Calculated properties

Formula; Space group; Functional; Result
Tl3PuBr8; C222; r2SCAN+rVV10; "minimum Pu–Br interatomic distance 2.77 angstrom; minimum Tl–Br interatomic distance 2.89 angstrom"
tin iridium sulfide SnIrS4; P2/m; r2SCAN+rVV10; "minimum Ir–S interatomic distance 2.34 angstrom; minimum Sn–S interatomic distance 2.55 angstrom"
Cs2MnZrSe4; Fddd; r2SCAN+rVV10; "minimum Zr–Se interatomic distance 2.53 angstrom; minimum Mn–Se interatomic distance 2.54 angstrom; minimum Cs–Se interatomic distance 3.80 angstrom"
Hf2PtAu intermetallic; P21/m; DFT-r2SCAN; "minimum Hf–Pt interatomic distance 2.74 angstrom; minimum Hf–Au interatomic distance 2.79 angstrom"
BaZnP2O7; P-1; DFT-r2SCAN; "minimum P–O interatomic distance 1.49 angstrom; minimum Zn–O interatomic distance 1.96 angstrom; minimum Ba–O interatomic distance 2.70 angstrom"
Ba3YPtRuO9; C2/m; DFT-r2SCAN; "minimum Ru–O interatomic distance 1.91 angstrom; minimum Pt–O interatomic distance 1.98 angstrom; minimum Y–O interatomic distance 2.19 angstrom; minimum Ba–O interatomic distance 2.76 angstrom"
mercury chromium tantalum sulfide Hg2CrTa2S6; C2/m; r2SCAN+rVV10; "minimum Cr–S interatomic distance 2.40 angstrom; minimum Ta–S interatomic distance 2.45 angstrom; dNN(Hg–Hg) 3.28 angstrom"
cesium rubidium tin sulfide CsRbSnS3; C2/m; r2SCAN+rVV10; "minimum Sn–S interatomic distance 2.33 angstrom; minimum Rb–S interatomic distance 3.23 angstrom; minimum Cs–S interatomic distance 3.50 angstrom"
Dy4B4O11F2; C2/c; DFT-r2SCAN; "minimum B–O interatomic distance 1.36 angstrom; minimum Dy–O interatomic distance 2.25 angstrom; minimum Dy–F interatomic distance 2.38 angstrom"
C4H5EuN2O7S; P21/c; r2SCAN+rVV10; "minimum O–H interatomic distance 0.98 angstrom; minimum N–H interatomic distance 1.01 angstrom; minimum C–H interatomic distance 1.07 angstrom; minimum C–O interatomic distance 1.26 angstrom; minimum C–N interatomic distance 1.32 angstrom; minimum O–S interatomic distance 1.46 angstrom"
HgN3; P21/c; r2SCAN+rVV10; "dNN(N–N) 1.15 angstrom; minimum Hg–N interatomic distance 2.18 angstrom"
CrPdPt2 intermetallic; P4/mmm; DFT-r2SCAN; "minimum Cr–Pd interatomic distance 2.76 angstrom; dNN(Pt–Pt) 2.76 angstrom"
NiCuZn4 intermetallic; C2/m; DFT-r2SCAN; "minimum Ni–Zn interatomic distance 2.48 angstrom; minimum Cu–Zn interatomic distance 2.52 angstrom"
Ba5Ga; P4/mmm; DFT-r2SCAN; "minimum Ba–Ga interatomic distance 3.52 angstrom; dNN(Ba–Ba) 3.78 angstrom"
Cu4AgAu7; P-1; DFT-r2SCAN; "minimum Cu–Au interatomic distance 2.63 angstrom; minimum Ag–Au interatomic distance 2.79 angstrom"
magnesium gold germanide Mg2AuGe; Pmmn; DFT-r2SCAN; "minimum Mg–Au interatomic distance 2.84 angstrom; minimum Mg–Ge interatomic distance 2.85 angstrom"